Calculated properties

breakdown of CHCCHCHC already adsorbed on platinum (111) into CCHCHC* and CH*; harmonic transition-state theory on RPBE//rev-vdW-DF2 (remark: the saddle has no imaginary mode on a rigid slab); log10 of the forward rate coefficient in s⁻¹ at 200 °C -1.2; log10 of the forward rate coefficient in s⁻¹ at 300 °C 1.3; log10 of the forward rate coefficient in s⁻¹ at 400 °C 3.1; common logarithm of the rate constant of the back reaction in s⁻¹ per site, at 300 °C and unit coverages 0.3
the reaction SiH4* → SiH3* + H* on Si-terminated NiSi2(111) precovered with 15.6 Si per nm², 1.15 nm² cell; harmonic transition-state theory on rev-vdW-DF2 (remark: this method missed its lab check on clean surfaces' barriers); log10 of the forward rate coefficient in s⁻¹ at 200 °C 3.4; log10 of the forward rate coefficient in s⁻¹ at 300 °C 4.8; log10 of the forward rate coefficient in s⁻¹ at 400 °C 5.7; log₁₀ of the surface reaction probability per collision from the gas phase at 300 °C -7.4
OH* + * → H* + O* on Ir(100), with * a surface site; harmonic transition-state theory on optB88-vdW//rev-vdW-DF2 (remark: the same calculation in rev-vdW-DF2 missed its lab check on barriers); log10 of the forward rate coefficient in s⁻¹ at 200 °C 5.6; log10 of the forward rate coefficient in s⁻¹ at 300 °C 6.9; log10 of the forward rate coefficient in s⁻¹ at 400 °C 7.9; common logarithm of the rate constant of the back reaction in s⁻¹ per site, at 300 °C and unit coverages 6.1
bond scission in adsorbed CH3CHCH yielding CH3CCH* + H* on the Ni/Si termination of NiSi(010) (Miller indices for b < a < c); harmonic transition-state theory on RPBE//rev-vdW-DF2; log10 of the forward rate coefficient in s⁻¹ at 200 °C 6.7; log10 of the forward rate coefficient in s⁻¹ at 300 °C 7.8; log10 of the forward rate coefficient in s⁻¹ at 400 °C 8.6; common logarithm of the rate constant of the back reaction in s⁻¹ per site, at 300 °C and unit coverages 5.8
the reaction Ni(CH3N(CH2)CH2CH2N(CH3)CH3)* → Ni* + CH3N(CH2)CH2CH2N(CH3)CH3* on Al-terminated Ni2Al3(10-11); harmonic transition-state theory on r²SCAN+rVV10//rev-vdW-DF2 (remark: the same calculation in rev-vdW-DF2 missed its lab check on barriers; the surface itself rearranges); log10 of the forward rate coefficient in s⁻¹ at 200 °C 0.2; log10 of the forward rate coefficient in s⁻¹ at 300 °C 2.5; log10 of the forward rate coefficient in s⁻¹ at 400 °C 4.0
reaction Co(iPr-amd)2* → Co(CH3CH(CH2)NC(CH3)NCH(CH3)CH3)(iPr-amd)* + H* on Co/Si-terminated CoSi(100) precovered with 10.2 H per nm², 1.56 nm² cell, iPr-amd: N,N'-diisopropylacetamidinate; harmonic transition-state theory on RPBE//rev-vdW-DF2 (remark: close to its periodic image, so may depend on the cell's size; may be too fast, as any rise to the separated fragments isn't counted; may be bound too weakly, as this method favours another spin; the reactant is unbound in this method, so this means little); log10 of the forward rate coefficient in s⁻¹ at 200 °C 4.9; log10 of the forward rate coefficient in s⁻¹ at 300 °C 6.2; log10 of the forward rate coefficient in s⁻¹ at 400 °C 7.1
the reaction Ti(CH3NCH2)(N(CH3)2)Cl2* → Ti(N(CH3)2)Cl2* + CH3NCH2* on Si-terminated C49-TiSi2(021) (axes a < c < b); harmonic transition-state theory on r²SCAN+rVV10//rev-vdW-DF2 (remark: the same calculation in rev-vdW-DF2 missed its lab check on barriers); log10 of the forward rate coefficient in s⁻¹ at 200 °C 4.9; log10 of the forward rate coefficient in s⁻¹ at 300 °C 6.4; log10 of the forward rate coefficient in s⁻¹ at 400 °C 7.4; common logarithm of the rate constant of the back reaction in s⁻¹ per site, at 300 °C and unit coverages 7.3
the reaction Cu(CH3)* → Cu* + CH3* on Al/Cu-terminated θ-CuAl2(101); harmonic transition-state theory on rev-vdW-DF2 (remark: this method missed its lab check on barriers); log10 of the forward rate coefficient in s⁻¹ at 200 °C 12.4; log10 of the forward rate coefficient in s⁻¹ at 300 °C 12.5; log10 of the forward rate coefficient in s⁻¹ at 400 °C 12.5; common logarithm of the rate constant of the back reaction in s⁻¹ per site, at 300 °C and unit coverages 9.9
ZrI4* → ZrI3* + I* step on Al-terminated D0₂₃-ZrAl3(110); harmonic transition-state theory on optB88-vdW//rev-vdW-DF2 (remark: the same calculation in rev-vdW-DF2 missed its lab check on barriers); log10 of the forward rate coefficient in s⁻¹ at 200 °C 7.1; log10 of the forward rate coefficient in s⁻¹ at 300 °C 8.1; log10 of the forward rate coefficient in s⁻¹ at 400 °C 8.9; common logarithm of the rate constant of the back reaction in s⁻¹ per site, at 300 °C and unit coverages 8.1; log₁₀ of the surface reaction probability per collision from the gas phase at 300 °C 0.0
dissociation of adsorbed H2O into adsorbed OH and H on C2H5-precovered Ru(0001) (5.9 C2H5 per nm²), A = 1.02 nm²; harmonic transition-state theory on RPBE//rev-vdW-DF2; log10 of the forward rate coefficient in s⁻¹ at 200 °C 0.7; log10 of the forward rate coefficient in s⁻¹ at 300 °C 2.4; log10 of the forward rate coefficient in s⁻¹ at 400 °C 3.7; common logarithm of the rate constant of the back reaction in s⁻¹ per site, at 300 °C and unit coverages 5.0; log10 of the reactive uptake coefficient at 300 °C, excluding site blocking by the layer -11.8
reaction Ru(tmm)(CO)3* → Ru(tmm)(CO)2* + CO* on Al-terminated RuAl(100) precovered with 1.9 tmm per nm², 1.61 nm² cell, tmm: trimethylenemethane; harmonic transition-state theory on optB88-vdW//rev-vdW-DF2 (remark: the same calculation in rev-vdW-DF2 missed its lab check on clean surfaces' barriers; may be too fast, as any rise to the separated fragments isn't counted); log10 of the forward rate coefficient in s⁻¹ at 200 °C 9.6; log10 of the forward rate coefficient in s⁻¹ at 300 °C 10.2; log10 of the forward rate coefficient in s⁻¹ at 400 °C 10.6; log10 of the reactive uptake coefficient at 300 °C, excluding site blocking by the layer 0.0
decomposition of surface-bound Rh(CH2CHCH2)3 to surface-bound Rh(CH2CHCH2)2(CH2CHCH) and H on Rh(111) with 10.2 coadsorbed O atoms per nm², A = 1.57 nm²; harmonic transition-state theory on rev-vdW-DF2 (remark: this method missed its lab check on clean surfaces' barriers; an adsorbed state may be short-lived; may be too fast, as any rise to the separated fragments isn't counted); log10 of the forward rate coefficient in s⁻¹ at 200 °C 6.5; log10 of the forward rate coefficient in s⁻¹ at 300 °C 7.7; log10 of the forward rate coefficient in s⁻¹ at 400 °C 8.4
the reaction SiI2OH* → SiI2* + OH* on Si-terminated hexagonal MoSi2(10-11); harmonic transition-state theory on r²SCAN+rVV10//rev-vdW-DF2 (remark: the same calculation in rev-vdW-DF2 missed its lab check on barriers); log10 of the forward rate coefficient in s⁻¹ at 200 °C 11.4; log10 of the forward rate coefficient in s⁻¹ at 300 °C 11.7; log10 of the forward rate coefficient in s⁻¹ at 400 °C 11.9
elementary step SiClF2* → SiF2* + Cl* on the Si-terminated (210) surface of HfSi (cell with b < c < a); harmonic transition-state theory on r²SCAN+rVV10//rev-vdW-DF2 (remark: the same calculation in rev-vdW-DF2 missed its lab check on barriers); log10 of the forward rate coefficient in s⁻¹ at 200 °C 11.6; log10 of the forward rate coefficient in s⁻¹ at 300 °C 11.8; log10 of the forward rate coefficient in s⁻¹ at 400 °C 12.0; common logarithm of the rate constant of the back reaction in s⁻¹ per site, at 300 °C and unit coverages 11.0
the reaction SiH(CH3)3* → SiH(CH3)2* + CH3* on Mo(110) precovered with 2.3 acac per nm², 1.75 nm² cell, acac: acetylacetonate; harmonic transition-state theory on optB88-vdW//rev-vdW-DF2 (remark: the same calculation in rev-vdW-DF2 missed its lab check on clean surfaces' barriers; the layer has a lower arrangement that the search missed; only an estimate, as no saddle converged; may be too fast, as any rise to the separated fragments isn't counted; further bonds break past the saddle); log10 of the forward rate coefficient in s⁻¹ at 200 °C -3.3; log10 of the forward rate coefficient in s⁻¹ at 300 °C -0.9; log10 of the forward rate coefficient in s⁻¹ at 400 °C 0.8; log10 of the reactive uptake coefficient at 300 °C, excluding site blocking by the layer -11.8
the reaction CHCHNH2* → CHCHNH* + H* on Co/Si-terminated CoSi2(110); harmonic transition-state theory on r²SCAN+rVV10//rev-vdW-DF2 (remark: the same calculation in rev-vdW-DF2 missed its lab check on barriers); log10 of the forward rate coefficient in s⁻¹ at 200 °C 3.7; log10 of the forward rate coefficient in s⁻¹ at 300 °C 5.4; log10 of the forward rate coefficient in s⁻¹ at 400 °C 6.7; common logarithm of the rate constant of the back reaction in s⁻¹ per site, at 300 °C and unit coverages -1.3
cyclo[C(CH3)(SiH2)CHCHCHCH]* + * → cyclo[C(CH3)(SiH)CHCHCHCH]* + H* on Si-terminated ZrSi2(021), Miller indices referred to axes with c < a < b; harmonic transition-state theory on rev-vdW-DF2 (remark: this method missed its lab check on barriers; the barrier may be too low, as DFT didn't follow the whole path); log10 of the forward rate coefficient in s⁻¹ at 200 °C 9.0; log10 of the forward rate coefficient in s⁻¹ at 300 °C 10.0; log10 of the forward rate coefficient in s⁻¹ at 400 °C 10.7; common logarithm of the rate constant of the back reaction in s⁻¹ per site, at 300 °C and unit coverages 7.9
elementary step AlH(CH3)2* → AlH(CH3)* + CH3* over the Al termination of Al3Ti(110) covered by an additional 17.1 Al atoms per nm², A = 1.4 nm²; harmonic transition-state theory on RPBE//rev-vdW-DF2 (remark: the barrier may be too high, as the path starts above the reactants' lowest state); log10 of the forward rate coefficient in s⁻¹ at 200 °C 7.5; log10 of the forward rate coefficient in s⁻¹ at 300 °C 8.3; log10 of the forward rate coefficient in s⁻¹ at 400 °C 8.8; common logarithm of the rate constant of the back reaction in s⁻¹ per site, at 300 °C and unit coverages 8.9; log₁₀ of the surface reaction probability per collision from the gas phase at 300 °C -3.7
loss of one H atom from adsorbed CH3CHO to the surface, forming CH3CO* and H*, on Al-terminated NiAl(100); harmonic transition-state theory on optB88-vdW//rev-vdW-DF2 (remark: the same calculation in rev-vdW-DF2 missed its lab check on barriers); log10 of the forward rate coefficient in s⁻¹ at 200 °C 7.9; log10 of the forward rate coefficient in s⁻¹ at 300 °C 8.9; log10 of the forward rate coefficient in s⁻¹ at 400 °C 9.6; common logarithm of the rate constant of the back reaction in s⁻¹ per site, at 300 °C and unit coverages 4.5; log₁₀ of the surface reaction probability per collision from the gas phase at 300 °C 0.0
CH3CH(CH3)NC(CH2)NC(CH2)CH3* → CH3C(CH2)NC(CH2)NC(CH3)CH3* + H* on η2-CuAl(001) (Al/Cu-terminated, axis convention b < c < a); harmonic transition-state theory on rev-vdW-DF2 (remark: this method missed its lab check on barriers); log10 of the forward rate coefficient in s⁻¹ at 200 °C 0.9; log10 of the forward rate coefficient in s⁻¹ at 300 °C 3.1; log10 of the forward rate coefficient in s⁻¹ at 400 °C 4.6; common logarithm of the rate constant of the back reaction in s⁻¹ per site, at 300 °C and unit coverages 7.3
the reaction MoO2Br2* → MoO2Br* + Br* on Si-terminated Mo3Si(110) precovered with 7.4 Br per nm², 1.35 nm² cell; harmonic transition-state theory on r²SCAN+rVV10//rev-vdW-DF2 (remark: the same calculation in rev-vdW-DF2 missed its lab check on clean surfaces' barriers; only an estimate, as no saddle converged; may be too fast, as any rise to the separated fragments isn't counted); log10 of the forward rate coefficient in s⁻¹ at 200 °C -4.4; log10 of the forward rate coefficient in s⁻¹ at 300 °C -1.9; log10 of the forward rate coefficient in s⁻¹ at 400 °C -0.1; log10 of the reactive uptake coefficient at 300 °C, excluding site blocking by the layer -15.4
the reaction Si2H6* + Br* → SiH3SiH2* + HBr* on Si-terminated TaSi2(10-12) precovered with 7.9 Br per nm², 1.53 nm² cell; harmonic transition-state theory on rev-vdW-DF2 (remark: this method missed its lab check on clean surfaces' barriers; the surface itself rearranges; it may split as it lands; the layer rearranges into a higher form than its reference, and a lower one may exist; an adsorbed state may be short-lived; the layer has a lower arrangement that the search missed; the barrier may be too high, as the path starts above the reactants' lowest state; may include a further rebuilding of the surface); base-10 logarithm of the per-site forward rate constant in s⁻¹ at 200 °C and unit coverages -5.9; base-10 logarithm of the per-site forward rate constant in s⁻¹ at 300 °C and unit coverages -3.0; base-10 logarithm of the per-site forward rate constant in s⁻¹ at 400 °C and unit coverages -1.0
splitting of surface-bound NbI5 into adsorbed NbI4 and one iodine adatom on the silicon-terminated (10-12) face of NbSi2 precovered with 7.8 chlorine atoms per square nanometer, A = 1.53 nm²; harmonic transition-state theory on r²SCAN+rVV10//rev-vdW-DF2 (remark: the same calculation in rev-vdW-DF2 missed its lab check on clean surfaces' barriers; the surface itself rearranges; the layer rearranges into a lower form than its reference; an adsorbed state may be short-lived; it may split as it lands; the layer has a lower arrangement that the search missed; counts from the reactant's rearranged layer; the top may be too high, as its layer is in a higher form than the reactant's; no saddle, as the path falls straight to the products; may be too fast, as any rise to the separated fragments isn't counted); log10 of the forward rate coefficient in s⁻¹ at 200 °C 13.0; log10 of the forward rate coefficient in s⁻¹ at 300 °C 13.1; log10 of the forward rate coefficient in s⁻¹ at 400 °C 13.1
Si3H8(ads) → SiH3SiH2(ads) + SiH3(ads) on Si-terminated WSi2(112) (tetragonal phase) precovered with 4.8×10¹⁴ CH3 per cm², A = 1.24 nm²; harmonic transition-state theory on RPBE//rev-vdW-DF2 (remark: the barrier may be too high, as the path starts above the reactants' lowest state; the layer rearranges into a higher form than its reference, and a lower one may exist; DFT didn't follow the whole path; the reactant is unbound in this method, so this means little); log10 of the forward rate coefficient in s⁻¹ at 200 °C -16.0; log10 of the forward rate coefficient in s⁻¹ at 300 °C -11.2; log10 of the forward rate coefficient in s⁻¹ at 400 °C -7.8
the reaction SiBr2CH3* → CH3* + SiBr2* on W(110); harmonic transition-state theory on RPBE//rev-vdW-DF2 (remark: the barrier may be far too high, as the path may not begin at the reactant's lowest pose; only an estimate, as no saddle converged; a reactant or product has no intact minimum; further bonds break past the saddle); log10 of the forward rate coefficient in s⁻¹ at 200 °C -6.3; log10 of the forward rate coefficient in s⁻¹ at 300 °C -2.9; log10 of the forward rate coefficient in s⁻¹ at 400 °C -0.5
the reaction SiClI3* → SiI3* + Cl* on Si-terminated Mo5Si3(110); harmonic transition-state theory on RPBE//rev-vdW-DF2; log10 of the forward rate coefficient in s⁻¹ at 200 °C 5.7; log10 of the forward rate coefficient in s⁻¹ at 300 °C 7.0; log10 of the forward rate coefficient in s⁻¹ at 400 °C 7.9; common logarithm of the rate constant of the back reaction in s⁻¹ per site, at 300 °C and unit coverages 5.8; log₁₀ of the surface reaction probability per collision from the gas phase at 300 °C -5.7
the reaction Hf(NH2)Br3* → HfBr3* + NH2* on Hf/N-terminated HfN(100); harmonic transition-state theory on rev-vdW-DF2 (remark: this method missed its lab check on barriers); log10 of the forward rate coefficient in s⁻¹ at 200 °C -2.9; log10 of the forward rate coefficient in s⁻¹ at 300 °C -0.1; log10 of the forward rate coefficient in s⁻¹ at 400 °C 1.8; common logarithm of the rate constant of the back reaction in s⁻¹ per site, at 300 °C and unit coverages 11.7